When an O atom (in CO2; bonded to C, and to Si of the surface) of reacted CO2 (inserted into a surface Si-O bond) on dried amorphous SiO2, with strained, exposed Si and 1.4 free OH per nm² (coverage 0.69 per nm²) is calculated with HSE06 ΔSCF on r2SCAN+rVV10 geometries (remark: not checked against measurements; one small patch, and a learned potential made the glass; the surface is metastable, as it has a lower form; other products may be lower), the O 1s BE shift (reference: O attached to C in CO2 vapor) is -2.42 eV.
We ran LAK ΔSCF on r2SCAN geometries on an O atom (neighbours Ga at 1.89 Å (which has 4 O), Zn at 1.97 Å (3 O), Zn at 2.09 Å (5 O), In at 2.16 Å (5 O); 2.58 Å from the defect) at an O vacancy (charge +2; the missing O was bonded to 2 In and 2 Zn; nearest metals In at 2.2 Å, In at 2.3 Å, Zn at 2.4 Å, Zn at 2.8 Å and Zn at 3.0 Å) in non-crystalline In–Ga–Zn oxide with [In]:[Ga]:[Zn] = 3:1:1 (remark: not checked against measurements; a learned potential made the glass; without the cell's charged background, about 0.2 eV higher per unit of positive charge) and found that its O 1s binding energy relative to the average for oxygen in the defect-free film is 1.04 eV.
We ran r2SCAN ΔSCF on an O atom (neighbours Ga at 1.85 Å (which has 4 O), Ga at 1.86 Å (4 O), Ga at 1.88 Å (5 O); 2.97 Å from the defect) at an O vacancy holding one H (charge +1; as H on metal; the missing O was bonded to 3 Ga; nearest metals Ga at 1.9 Å, Ga at 2.3 Å, Ga at 2.3 Å, Zn at 2.5 Å and Ga at 3.4 Å) in non-crystalline In–Ga–Zn oxide with [In]:[Ga]:[Zn] = 1:2:1 (remark: not checked against measurements; a learned potential made the glass; without the cell's charged background, about 0.2 eV higher per unit of positive charge) and found that its O 1s binding energy relative to the average for oxygen in the defect-free film is 0.37 eV.
We ran r2SCAN ΔSCF on an O atom (neighbours Zn at 1.95 Å (which has 4 O), Zn at 2.04 Å (4 O), In at 2.21 Å (5 O), In at 2.23 Å (6 O)) in amorphous indium zinc oxide with an atomic In:Zn ratio of 1:1 (quenched, defect-free, sample ID 3) (remark: not checked against measurements; a learned potential made the glass) and found that its O 1s binding energy relative to the average for oxygen in the defect-free film is -0.16 eV.
We ran HSE06 ΔSCF on r2SCAN geometries on an O atom (neighbours Ga at 1.89 Å (which has 5 O), Zn at 2.05 Å (4 O), Zn at 2.10 Å (5 O), In at 2.19 Å (4 O)) in InGaZnO4 quenched into the amorphous state at 3 K ps⁻¹ (quenched, defect-free, sample ID 7) (remark: not checked against measurements; a learned potential made the glass) and found that its O 1s binding energy relative to the average for oxygen in the defect-free film is -0.04 eV.
When an O atom (neighbours Ga at 1.85 Å (which has 4 O), Zn at 2.02 Å (4 O), Zn at 2.03 Å (4 O), Zn at 2.20 Å (4 O); 2.89 Å from the defect) at an O vacancy (charge 0; the missing O was bonded to 2 Ga and 1 Zn; nearest metals Ga at 1.5 Å, Ga at 1.6 Å, Zn at 2.0 Å, Zn at 2.7 Å and Zn at 3.6 Å) in amorphous gallium zinc oxide with an atomic Ga:Zn ratio of 1:2 is calculated with LAK ΔSCF on r2SCAN geometries (remark: not checked against measurements; a learned potential made the glass), the O 1s binding energy relative to the average for oxygen in the defect-free film is 0.09 eV.
When an O atom (bonded to 2 Si at 1.63 to 1.67 Å with an angle of 138°; 3.7 Å from the defect's centre; 0.8 Å into the amorphous SiO2 from the interface) at a Si dangling bond (backed by three Si, a centre of the Pb family) (charge -1; 0.4 Å into the Si from the interface) in a stack of SiO2/Si(111) interface is calculated with HSE06 ΔSCF (remark: atoms' shifts narrowly missed their lab check; one small model of the interface), the XPS binding-energy shift of O 1s from the same atom's defect-free value is -0.48 eV.
When an O atom (bonded to 2 Si at 1.61 to 1.67 Å with an angle of 137°; 2.8 Å from the defect's centre; 0.7 Å into the amorphous SiO2 from the interface) at interstitial H (charge -1; 3.3 Å into the amorphous SiO2 from the interface) in a stack of SiO2/Si0.75Ge0.25(001) strained to Si is calculated with HSE06 ΔSCF (remark: atoms' shifts narrowly missed their lab check; one small model of the interface; the alloy is an ordered stand-in; a bond of the stack has broken), the ΔBE(O 1s) vs. the interior mean of defect-free amorphous SiO2 is -1.63 eV.
We ran PBEsol ΔSCF on r2SCAN geometries on F on O's site next to Mg on In's site in bixbyite In2O3 (Ia-3) (charge 0, on the In site with 6 O at 2.18 Å, atom: O with 1 Mg at 2.06 Å and 3 In at 2.11 to 2.21 Å, 2.1 Å from the defect) (remark: such values missed their lab check) and found that its O 1s core-level shift relative to the perfect crystal is -0.32 eV.
When the point defect P_O in baddeleyite-type HfO2 (charge +1, on the O site with 3 Hf at 2.04 to 2.14 Å, atom: O with 1 P at 1.78 Å and 3 Hf at 2.11 to 2.23 Å, 1.8 Å from the defect) is calculated with HSE06 ΔSCF on r2SCAN geometries (remark: such values missed their lab check), the O 1s BE shift referenced to the same crystallographic site in the pristine host is 1.59 eV and the O 1s XPS chemical shift vs. the mean of all oxygen sites in the defect-free crystal is 1.33 eV.
We ran r2SCAN ΔSCF on HSE06 geometries on an O atom (bonded to 1 Ga at 1.87 Å, 1 Hf at 1.97 Å and 1 Zn at 2.01 Å; bonded to the added Hf; 1.4 Å into the amorphous InGa3Zn2O8 from the interface) at Hf on Ga's site with added H (charge +2; 2.5 Å into the amorphous InGa3Zn2O8 from the interface) in a stack of amorphous InGa3Zn2O8 capped with amorphous Al2O3 (remark: atoms' shifts narrowly missed their lab check; one small model of the interface; includes a wider rearrangement of the stack) and found that its ΔBE(O 1s) vs. the interior mean of defect-free amorphous InGa3Zn2O8 is -0.13 eV.
We ran HSE06 ΔSCF on an O atom (bonded to 2 Si at 1.63 to 1.64 Å with an angle of 136°; 2.5 Å from the defect's centre; 0.6 Å into the amorphous SiO2 from the Si/SiO2 interface at the channel's upper face) at interstitial H (charge +1; 1.3 Å into the amorphous SiO2 from the Si/SiO2 interface at the channel's upper face) in a stack of HfO2/SiO2 bilayer on (001) silicon (remark: atoms' shifts narrowly missed their lab check; one small model of the interface; not converged with the cell's size) and found that its XPS binding-energy shift of O 1s from the same atom's defect-free value is 0.29 eV.
When an O atom (bonded to 4 Al at 1.77 to 2.11 Å; 4.1 Å from the defect's centre; 4.5 Å into the amorphous Al2O3 from the interface) at an O vacancy (charge +2; 0.4 Å into the amorphous Al2O3 from the interface) in a stack of amorphous InGaZnO4 capped with amorphous Al2O3 is calculated with HSE06 ΔSCF (remark: atoms' shifts narrowly missed their lab check; one small model of the interface; includes a wider rearrangement of the stack; atoms move off their sites; the band offset between the layers probably has the wrong sign), the ΔBE(O 1s) vs. the interior mean of defect-free amorphous InGaZnO4 is 1.31 eV.
We ran HSE06 ΔSCF on r2SCAN geometries on an O atom (of a hydroxyl; neighbours Ga at 1.91 Å (which has 4 O), In at 2.24 Å (6 O); H at 0.969 Å; 0.97 Å from the defect) at interstitial H (charge -1; as a hydroxyl; nearest metals Ga at 2.4 Å, In at 2.6 Å, In at 2.7 Å, In at 2.8 Å and In at 3.2 Å) in amorphous In-Ga-Zn oxide (In:Ga:Zn = 4:1:1) (remark: a learned potential made the glass; metals trap two of the electrons, and in HSE06 such forms are almost never as stable as charge +1; includes a lasting rearrangement of the glass; without the cell's charged background, about 0.2 eV higher per unit of positive charge) and found that its O 1s binding energy relative to the average for oxygen in the defect-free film is 1.67 eV.
We ran r2SCAN ΔSCF on r2SCAN+rVV10 geometries on an O atom (bonded to H and C, and to 2 Mo of the surface) of intact adsorbed MeOH on Mo(110), with half a layer of O in threefold hollows (2×1) (coverage 0.89 per nm²) (remark: not checked against measurements) and found that its core-level O 1s binding-energy shift (relative to O bonded to H and C in gaseous MeOH, after adding the adsorbate-free surface's work function) is -0.05 eV, its initial-state part of the O 1s shift (relative to O bonded to H and C in gaseous MeOH, after adding the adsorbate-free surface's work function) is 3.33 eV and its final-state (screening) part of the O 1s shift (relative to O bonded to H and C in gaseous MeOH, after adding the adsorbate-free surface's work function) is -3.38 eV.
We ran HSE06 ΔSCF on r2SCAN+rVV10 geometries on an O atom (in C5H11O2; bonded to H and C) of reacted tBuCOOH (turned into C5H11O2 (with H from the slab, on Si)) on Si0.5Ge0.5(100)-(2×1), with one H on each dimer atom (coverage 0.82 per nm²) (remark: not checked against measurements; one random arrangement of the alloy; other products may be lower) and found that its core-level O 1s binding-energy shift (relative to O bonded to H and C in gaseous tBuCOOH) is -2.42 eV.
We ran LAK ΔSCF on r2SCAN geometries on an O atom (of a hydroxyl; neighbours Zn at 1.97 Å (which has 4 O), In at 2.13 Å (6 O); H at 0.986 Å; 0.99 Å from the defect) at interstitial H (charge +1; as a hydroxyl; nearest metals Zn at 2.6 Å, In at 2.6 Å, In at 2.8 Å, Zn at 2.8 Å and Ga at 3.0 Å) in amorphous In-Ga-Zn oxide (In:Ga:Zn = 1:1:2) (remark: a learned potential made the glass; without the cell's charged background, about 0.2 eV higher per unit of positive charge) and found that its O 1s binding energy relative to the average for oxygen in the defect-free film is 1.17 eV.
When a vacancy of O in wurtzite BeO (P63mc) (charge 0, atom: O with 4 Be at 1.64 to 1.66 Å, 2.7 Å from the defect) is calculated with HSE06 ΔSCF on r2SCAN geometries (remark: such values missed their lab check), the O 1s core-level shift relative to the perfect crystal is -0.07 eV.
We ran LAK ΔSCF on r2SCAN geometries on an O atom (neighbours Ga at 1.88 Å (which has 5 O), Ga at 1.94 Å (5 O), Ga at 1.96 Å (5 O); 2.52 Å from the defect) at interstitial H (charge -1; as H on metal; nearest metals Ga at 1.6 Å, Ga at 2.1 Å, Ga at 2.8 Å, Ga at 2.8 Å and Ga at 3.5 Å) in amorphous Ga2O3 (remark: not checked against measurements; a learned potential made the glass; usually not the lowest form at this charge; without the cell's charged background, about 0.2 eV higher per unit of positive charge) and found that its O 1s binding energy relative to the average for oxygen in the defect-free film is -0.75 eV.
We ran r2SCAN ΔSCF on an O atom (of a hydroxyl; neighbours Zn at 2.07 Å (which has 4 O), In at 2.16 Å (5 O), In at 2.20 Å (6 O); H at 0.966 Å; 0.97 Å from the defect) at interstitial H (charge +1; as a hydroxyl; nearest metals Zn at 2.5 Å, Zn at 2.6 Å, In at 2.6 Å, In at 2.6 Å and Zn at 2.8 Å) in amorphous indium zinc oxide with an atomic In:Zn ratio of 1:2 (remark: a learned potential made the glass; without the cell's charged background, about 0.2 eV higher per unit of positive charge) and found that its O 1s binding energy relative to the average for oxygen in the defect-free film is 2.34 eV.
We ran r2SCAN ΔSCF on an O atom (neighbours Ga at 1.80 Å (which has 4 O), Ga at 1.83 Å (4 O), Ga at 2.34 Å (5 O); 2.99 Å from the defect) at an O vacancy (charge +2; the missing O was bonded to 1 Ga and 2 Zn; nearest metals Zn at 2.4 Å, Zn at 2.6 Å, Ga at 2.8 Å, Ga at 3.4 Å and Ga at 3.4 Å) in non-crystalline In–Ga–Zn oxide with [In]:[Ga]:[Zn] = 1:3:2 (remark: not checked against measurements; a learned potential made the glass; without the cell's charged background, about 0.2 eV higher per unit of positive charge) and found that its O 1s binding energy relative to the average for oxygen in the defect-free film is 0.00 eV.
When an O atom (bonded to 2 Si of the surface) of reacted RuO4 (split into O2Ru (on Si) and 2 × O (on Si)) on Si(100)-(2×1), with one OH and one H on each dimer, and every OH on the same side of the row (coverage 0.85 per nm²) is calculated with HSE06 ΔSCF on r2SCAN+rVV10 geometries (remark: not checked against measurements; other products may be lower), the O 1s BE shift (reference: O attached to Ru in RuO4 vapor) is -3.81 eV.
When an O atom (of a hydroxyl; neighbours Zn at 2.02 Å (which has 4 O), In at 2.13 Å (5 O), In at 2.38 Å (5 O); H at 0.970 Å; 0.97 Å from the defect) at interstitial H (charge +1; as a hydroxyl; nearest metals Zn at 2.5 Å, In at 2.5 Å, Zn at 2.7 Å, In at 2.8 Å and Ga at 3.5 Å) in amorphous In-Ga-Zn oxide (In:Ga:Zn = 3:1:2) is calculated with HSE06 ΔSCF on r2SCAN geometries (remark: a learned potential made the glass; includes a lasting rearrangement of the glass; without the cell's charged background, about 0.2 eV higher per unit of positive charge), the O 1s binding energy relative to the average for oxygen in the defect-free film is 2.10 eV.
When an O atom (in OH; bonded to H, and to 2 Ir of the surface) of the adsorbed product of the step H2O → OH* + H* (H2O dissociates at a bond to H) on clean Ir(111) surface (surface concentration Γ = 0.98 nm⁻²) is calculated with r2SCAN ΔSCF on r2SCAN+rVV10 geometries (remark: not checked against measurements; the product may have lower forms), the ΔBE(O 1s) vs. O bonded to 2 H in gas-phase H2O, after adding the work function Φ of the adsorbate-free surface is -3.73 eV, the initial-state component of the O 1s XPS chemical shift with respect to O coordinated by 2 H in gaseous H2O, after addition of the adsorbate-free substrate's work function is 1.93 eV and the relaxation contribution to the O 1s chemical shift relative to O bonded to 2 H in the free H2O molecule, after addition of the adsorbate-free substrate's work function is -5.66 eV.
We ran HSE06 ΔSCF on r2SCAN geometries on an O atom (neighbours Zn at 1.98 Å (which has 4 O), Zn at 2.07 Å (4 O), In at 2.16 Å (6 O), In at 2.18 Å (6 O); 2.74 Å from the defect) at an O vacancy holding one H (charge +1; as H on metal; the missing O was bonded to 2 Ga and 1 Zn; nearest metals Ga at 1.8 Å, Zn at 2.1 Å, Ga at 2.3 Å, Zn at 2.9 Å and In at 3.2 Å) in non-crystalline In–Ga–Zn oxide with [In]:[Ga]:[Zn] = 2:1:2 (remark: not checked against measurements; a learned potential made the glass; without the cell's charged background, about 0.2 eV higher per unit of positive charge) and found that its O 1s binding energy relative to the average for oxygen in the defect-free film is -0.27 eV.
We ran r2SCAN ΔSCF on r2SCAN+rVV10 geometries on an O atom (in CH3O; bonded to C, and to 3 Ru of the surface) of reacted HCHO (turned into CH3O (with H from the slab, on Ru)) on Ru(0001), with a full layer of H in fcc hollows (coverage 0.99 per nm²) (remark: not checked against measurements; other products may be lower) and found that its ΔBE(O 1s) vs. O bonded to C in HCHO(g) (adsorbate-free surface work function Φ added) is -3.06 eV, its O 1s XPS shift due to initial-state effects, relative to C-bound O in HCHO vapor, after adding the work function of the surface without adsorbate is 1.64 eV and its final-state effect on the O 1s core-electron binding energy shift from O bonded to C in gaseous HCHO, with energy scales aligned by adding the adsorbate-free surface's work function is -4.70 eV.
When an O atom (in Cl2OP; bonded to P, and to Cu of the surface) of reacted POCl3 (split into Cl2OP (on Cu) and Cl (on Cu)) on bare Cu(111) (coverage 1.14 per nm²) is calculated with RPBE ΔSCF on r2SCAN+rVV10 geometries (remark: not checked against measurements; other products may be lower), the ΔBE(O 1s) vs. O bonded to P in POCl3(g) (adsorbate-free surface work function Φ added) is -2.82 eV.
We ran HSE06 ΔSCF on r2SCAN geometries on an O_i-As_Ge pair in Ge (at the measured lattice, charge +1, atom: O with 2 Ge at 1.78 to 1.80 Å, part of the defect) (remark: such values missed their lab check; one k-point can split like atoms by about 0.3 eV) and found that its O 1s core-level binding energy shift relative to interstitial O in charge state 0 is 0.37 eV.
When an O atom (bonded to H and C, and to Al of the surface) of intact adsorbed EtOH on amorphous Al2O3 bearing 7.2 fluorine atoms per square nanometer (surface concentration Γ = 0.90 nm⁻²) is calculated with r2SCAN ΔSCF on r2SCAN+rVV10 geometries (remark: not checked against measurements; one small patch, and a learned potential made the glass; the surface is metastable, as it has a lower form), the core-level O 1s binding-energy shift (relative to O bonded to H and C in gaseous EtOH) is 2.31 eV, the initial-state part of the O 1s shift (relative to O bonded to H and C in gaseous EtOH) is 3.46 eV and the final-state (screening) part of the O 1s shift (relative to O bonded to H and C in gaseous EtOH) is -1.15 eV.
We ran LAK ΔSCF on r2SCAN geometries on an O atom (of a hydroxyl; neighbours Ga at 2.15 Å (which has 6 O), In at 2.26 Å (5 O), In at 2.40 Å (5 O); H at 0.998 Å; 1.0 Å from the defect) at interstitial H (charge -1; as a hydroxyl; nearest metals Ga at 2.4 Å, Zn at 2.6 Å, In at 2.7 Å, Ga at 2.8 Å and In at 2.9 Å) in non-crystalline In–Ga–Zn oxide with [In]:[Ga]:[Zn] = 3:2:1 (remark: a learned potential made the glass; it may ionize in a larger cell; metals trap two of the electrons, and in HSE06 such forms are almost never as stable as charge +1; without the cell's charged background, about 0.2 eV higher per unit of positive charge) and found that its O 1s binding energy relative to the average for oxygen in the defect-free film is 1.10 eV.
We ran PBEsol ΔSCF on r2SCAN geometries on an O atom (bonded to 2 Si at 1.62 to 1.71 Å with an angle of 96°; 2.6 Å from the defect's centre; 3.8 Å into the amorphous SiO2 from the electrode's outer plane) at interstitial O (2.0 Å into the amorphous SiO2 from the electrode's outer plane) in a stack of amorphous SiO2 between TiN(001) electrodes with 1.7 more O per nm² (remark: atoms' shifts narrowly missed their lab check; one small model of the interface; the shift's zero is unsure by a few tenths of an eV) and found that its O 1s binding energy minus its average over sites 3 to 5.5 Å from the metal in amorphous SiO2 without the defect is -1.30 eV, its O 1s core-level shift in the initial-state approximation, referenced to the average over sites 3–5.5 Å from the metal in defect-free a-SiO2 is -1.06 eV and its final-state (screening) contribution to the O 1s binding-energy shift with respect to the mean peak position 3–5.5 Å from the metal in amorphous SiO2 without the defect is -0.24 eV.
We ran r2SCAN ΔSCF on r2SCAN+rVV10 geometries on a surface O atom (bonded to 3 La, and to Si of the adsorbate; 0.5 Å above the adsorbate-free surface's top heavy atom) beside the adsorbed product of the step SiMe3(NMe2) → SiMe3* + NMe2* on pristine hexagonal La2O3(0001) (surface concentration Γ = 0.83 nm⁻²) (remark: its lab check passed, but had no case like this; the substrate's O line converged slowly; the product may have lower forms; a little less sure, as it converged slowly) and found that its ΔEB(O 1s) relative to the substrate line is 2.03 eV and its O 1s final-state shift vs. the substrate line is 0.81 eV.